With transition-state theory on rev-vdW-DF2//r²SCAN+rVV10, we obtain for the reaction O-H* + Ru(tmm)(CO)3 → O-Ru(CO)3(tmm·H)* (Ru(tmm)(CO)3 = tricarbonyl(trimethylenemethane)ruthenium) at a full inhibitor layer of (tert-butyl)(dimethylamino)dimethylsilane (bound by SiMe2(tBu)(NMe2) + H* → SiC6H15* + C2H7N; 2.1 per nm²) on amorphous SiO2 with 4.1 OH/nm² (1.45 nm² cell, gas at 10 Pa) (remark: not checked against measurements; from a constrained structure, not a true saddle; one patch of a glass that a learned potential made; the slab has a lower form; with estimated vibrations) a kB T² d ln k/dT for the reaction from the adsorbed state at 250 °C of 1.68 eV, a log10(k/s⁻¹) from the adsorbed state at 250 °C of -4.2, a log10 of the reverse rate constant in s⁻¹ at 250 °C of 7.1 and a log₁₀ of the forward reaction rate per surface site (s⁻¹) at 250 °C, back reaction ignored of -13.1.